First-principles data

Compound	Space group	Case	Method	Result
(N2O)(SO2F2)3	P1	(100) surface	r2SCAN+rVV10	surface energy γ 0.10 J m⁻²
O48Pb16PdTi12Zr3	I4mm	-	r2SCANh	calculated fundamental gap including spin–orbit effects 2.20 eV; ρ 7.97 g/cc; energy above the lowest-energy combination of other phases 30 meV per atom
Na8TiAs4	Fd-3m	-	DFT-r2SCAN	magnetic moment per atom 0.00 μB/atom
CdHgLi4S8Sn2	P-42m	-	r2SCAN+rVV10	atomic volume 22.4 A^3/atom
Cl3Ga	Cmce	-	DFT-r2SCAN	electron band mass 0.69 m0
Ba2O7SrTi2	I4mm	-	DFT-r2SCAN	calculated energy band gap 2.29 eV
BiO8Sr3V	R3m	-	DFT-r2SCAN	magnetic moment per atom 0.00 μB/atom
InMoO2	P21/m	-	r2SCAN+rVV10	incompressibility 119 GPa
Hf6N10ScTi	Cm	-	DFT-r2SCAN	ρ 10.29 g/cc; energy above the lowest-energy combination of other phases 36 meV per atom; atomization energy per atom 7.15 eV per atom; total DOS at the Fermi energy 0.06 per eV per atom
AlPd3	I4/mmm	-	DFT-r2SCAN	incompressibility 181 GPa
Cd6ClHS6	P21/m	-	HSE06+D3	calculated energy band gap 2.47 eV
As2CuGa3Se2	P-4m2	-	DFT-r2SCAN	magnetic moment per atom 0.00 μB/atom
Na4W5S20	P1	-	DFT-HSE06	calculated smallest direct gap 1.71 eV; calculated fundamental gap including spin–orbit effects 1.60 eV
Ba3PtZrSe2S4	Cc	-	DFT-r2SCAN	ρ 5.42 g/cc; energy above the lowest-energy combination of other phases 69 meV per atom; atomization energy per atom 5.00 eV per atom
As4HfO20Sc4Si (110) surface	Imma	-	DFT-r2SCAN	surface energy γ 0.88 J m⁻²
Cs4N12Zr9 (0001) surface	P-3	-	r2SCAN+rVV10	surface energy γ 0.08 J m⁻²
Ta3Ge2C2	P-3m1	-	DFT-r2SCAN	enthalpy of formation -0.40 eV per atom
BeWO4	P6422	(10-12) surface	DFT-r2SCAN	ionisation energy 7.92 eV
CsO4RbSc2	P4/nmm	-	r2SCAN+rVV10	enthalpy of formation -2.96 eV per atom
Al5Ga2IrO12	R3	-	DFT-HSE06	atomic volume 9.1 A^3/atom
Mo11O48PdTa12	Fmm2	-	r2SCAN+U	enthalpy of formation -2.63 eV per atom
B3BeGaO7	Pnna	-	DFT-HSE06	magnetic moment per atom 0.00 μB/atom
Mo2O7Zn	P21/c	-	an optimally tuned hybrid (PBE-based, with a spin-orbit correction)	calculated band gap indirectness (E_dir − Eg) from the optimally tuned hybrid 0.01 eV
BiOSr3	Pm-3m	-	r2SCAN+rVV10	incompressibility 44 GPa